Calculated properties

We ran harmonic transition-state theory on RPBE//rev-vdW-DF2 on Ru(dmpd)2(ads) → Ru(CH₃C(CH)CHC(CH₂)CH₃)(dmpd)(ads) + H(ads) on Ru(10-15) bearing 5.9 NH per square nanometre (1.69 nm² cell, dmpd: 2,4-dimethylpentadienyl) (remark: the layer rearranges into a higher form than its reference, and a lower one may exist; the search may have missed a lower arrangement of the layer; may be too fast, as any rise to the separated fragments isn't counted; the reactant is unbound in this method, so this means little) and found that its log10 of the forward rate constant in s⁻¹ (200 °C) is 10.0, its log10 of the forward rate constant in s⁻¹ (300 °C) is 10.5 and its log10 of the forward rate constant in s⁻¹ (400 °C) is 10.8.

When the reaction CH3OH* → CH3* + OH* on Ir(111) precovered with 7.8 CO per nm² (1.03 nm² cell) is calculated with harmonic transition-state theory on r2SCAN+rVV10//rev-vdW-DF2 (remark: the same calculation in rev-vdW-DF2 missed its lab check on clean surfaces' barriers; the layer rearranges into a higher form than its reference, and a lower one may exist; a lower path, on which other bonds change too, may exist), the log10 of the forward rate constant in s⁻¹ (200 °C) is -10.8, the log10 of the forward rate constant in s⁻¹ (300 °C) is -6.6, the log10 of the forward rate constant in s⁻¹ (400 °C) is -3.7, the log10 of the backward rate constant in s⁻¹ (300 °C, per site at unit coverages) is -4.8 and the log10 of the reaction probability per collision from the gas (300 °C, if the layer doesn't block it) is -18.3.

When AlH₂(dmap)* → AlH₂* + dmap* over the Al-terminated Ni₂Al₃(10-11) slab (dmap: 1-dimethylamino-2-propoxide) is calculated with harmonic transition-state theory on rev-vdW-DF2 (remark: this method missed its lab check on barriers; the surface itself rearranges; the barrier may be too low, as DFT didn't follow the whole path; DFT didn't follow the whole path), the log10 of the forward rate constant in s⁻¹ (200 °C) is -1.3, the log10 of the forward rate constant in s⁻¹ (300 °C) is 1.2, the log10 of the forward rate constant in s⁻¹ (400 °C) is 3.0, the log10 of the backward rate constant in s⁻¹ (300 °C, per site at unit coverages) is 1.7 and the log10 of the reaction probability per collision from the gas (300 °C) is 0.0.

When Pt(111): cyclo[CH₂CH₂CH₂CH₂CH₂CH]* → cyclo[CH₂CH₂CH₂CH₂CHCH]* + H* is calculated with harmonic transition-state theory on optB88-vdW//rev-vdW-DF2 (remark: the same calculation in rev-vdW-DF2 missed its lab check on barriers), the log10 of the forward rate constant in s⁻¹ (200 °C) is 4.3, the log10 of the forward rate constant in s⁻¹ (300 °C) is 5.8, the log10 of the forward rate constant in s⁻¹ (400 °C) is 6.9 and the log10 of the backward rate constant in s⁻¹ (300 °C, per site at unit coverages) is 4.4.

When the reaction MoHCp(CO)3* + O* → MoHCp(CO)2* + CO2* on Mo(110) precovered with 11.4 O per nm² (slab cell with a surface area of 1.75 nm²) is calculated with harmonic transition-state theory on rev-vdW-DF2 (remark: this method missed its lab check on clean surfaces' barriers; a bond is so stretched that an adsorbate may be little more than its pieces; it may split as it lands; the layer rearranges into a lower form than its reference; the layer has a lower arrangement that the search missed; the barrier may be far too high, as the path may not begin at the reactant's lowest pose; the layer rearranges into a higher form than its reference, and a lower one may exist; may be too fast, as any rise to the separated fragments isn't counted), the log10 of the forward rate constant in s⁻¹ (200 °C, per site at unit coverages) is -16.8, the log10 of the forward rate constant in s⁻¹ (300 °C, per site at unit coverages) is -11.6 and the log10 of the forward rate constant in s⁻¹ (400 °C, per site at unit coverages) is -7.9.

We ran harmonic transition-state theory on optB88-vdW//rev-vdW-DF2 on the reaction MoH2(Cp)* → MoH(Cp)* + H* on Mo/Si-terminated tetragonal MoSi2(110) (remark: the same calculation in rev-vdW-DF2 missed its lab check on barriers) and found that its log10 of the forward rate constant in s⁻¹ (200 °C) is 9.4, its log10 of the forward rate constant in s⁻¹ (300 °C) is 10.1, its log10 of the forward rate constant in s⁻¹ (400 °C) is 10.6 and its log10 of the backward rate constant in s⁻¹ (300 °C, per site at unit coverages) is 7.7.

We ran harmonic transition-state theory on optB88-vdW//rev-vdW-DF2 on the reaction Ru(chd)(CO)3* → Ru(chd)(CO)2* + CO* on Al-terminated RuAl(100) precovered with 1.2 chd per nm² (1.61 nm² cell, chd: 1,3-cyclohexadiene) (remark: the same calculation in rev-vdW-DF2 missed its lab check on clean surfaces' barriers; the saddle has no imaginary mode on a rigid slab; DFT didn't follow the whole path; may be too fast, as any rise to the separated fragments isn't counted) and found that its log10 of the forward rate constant in s⁻¹ (200 °C) is 1.9, its log10 of the forward rate constant in s⁻¹ (300 °C) is 3.8 and its log10 of the forward rate constant in s⁻¹ (400 °C) is 5.1.

When the reaction SiH3Cl* → SiH2Cl* + H* on Si-terminated CoSi2(111) precovered with 1.8 PF3 per nm² (1.12 nm² cell) is calculated with harmonic transition-state theory on optB88-vdW//rev-vdW-DF2 (remark: the same calculation in rev-vdW-DF2 missed its lab check on clean surfaces' barriers; the saddle is mainly another motion than the bond's breaking; DFT didn't follow the whole path), the log10 of the forward rate constant in s⁻¹ (200 °C) is 6.3, the log10 of the forward rate constant in s⁻¹ (300 °C) is 7.4, the log10 of the forward rate constant in s⁻¹ (400 °C) is 8.2 and the log10 of the backward rate constant in s⁻¹ (300 °C, per site at unit coverages) is 2.7.

We ran harmonic transition-state theory on rev-vdW-DF2 on the reaction SiI₂OC(CH₃)(CHC(CH₃)(O))* ⟶ acac* + SiI₂* on a NiSi(010) slab terminated by Ni and Si (cell axes ordered b < a < c) (acac: acetylacetonate) (remark: this method missed its lab check on barriers; the saddle has no imaginary mode on a rigid slab; the barrier may be too low, as DFT didn't follow the whole path) and found that its log10 of the forward rate constant in s⁻¹ (200 °C) is 4.0, its log10 of the forward rate constant in s⁻¹ (300 °C) is 5.5, its log10 of the forward rate constant in s⁻¹ (400 °C) is 6.6 and its log10 of the backward rate constant in s⁻¹ (300 °C, per site at unit coverages) is -1.3.

When the reaction Rh(EtCp)(chd)* → Rh(chd)* + (EtCp)* on Rh(211) precovered with 7.9 O per nm² (1.78 nm² cell, chd: 1,3-cyclohexadiene) is calculated with harmonic transition-state theory on RPBE//rev-vdW-DF2 (remark: the layer rearranges into a higher form than its reference, and a lower one may exist; an adsorbate's ring lies on the surface, and has nearly left its metal; a lower path may have been missed; may be too fast, as any rise to the separated fragments isn't counted; the reactant is unbound in this method, so this means little), the log10 of the forward rate constant in s⁻¹ (200 °C) is 8.3, the log10 of the forward rate constant in s⁻¹ (300 °C) is 9.2 and the log10 of the forward rate constant in s⁻¹ (400 °C) is 9.8.

We ran harmonic transition-state theory on RPBE//rev-vdW-DF2 on the reaction Al(iPr-amd)I* → Al(iPr-amd)* + I* on Al/Cu-terminated θ-CuAl2(101) (iPr-amd: N,N'-diisopropylacetamidinate) and found that its log10 of the forward rate constant in s⁻¹ (200 °C) is 13.0, its log10 of the forward rate constant in s⁻¹ (300 °C) is 13.1, its log10 of the forward rate constant in s⁻¹ (400 °C) is 13.1 and its log10 of the backward rate constant in s⁻¹ (300 °C, per site at unit coverages) is 8.1.

We ran harmonic transition-state theory on rev-vdW-DF2 on the reaction Al(iPr-amd)Cl* → Al(iPr-amd)* + Cl* on Al-terminated NiAl(100) (iPr-amd: N,N'-diisopropylacetamidinate) (remark: this method missed its lab check on barriers) and found that its log10 of the forward rate constant in s⁻¹ (200 °C) is 5.1, its log10 of the forward rate constant in s⁻¹ (300 °C) is 6.4, its log10 of the forward rate constant in s⁻¹ (400 °C) is 7.3 and its log10 of the backward rate constant in s⁻¹ (300 °C, per site at unit coverages) is 6.4.